| crystal | space group | theory | result |
|---|---|---|---|
| rhombohedral Sc2AsTe | R-3m | r²SCAN | net spin moment 0.00 μ_B/atom |
| orthorhombic Ga4Ge3O12 | Pnma | HSE | HSE06 Fermi surface complexity factor for electrons 1; m_e* (HSE06, lightest direction) 0.31 m_e; largest principal electron effective mass (HSE06) 0.37 m_e; smallest HSE06 direct gap between the first and second conduction bands near the band edge 0.52 eV; assured Fermi surface complexity factor for electrons from HSE06 1; assured HSE06 electron DOS effective mass 0.32 m_e |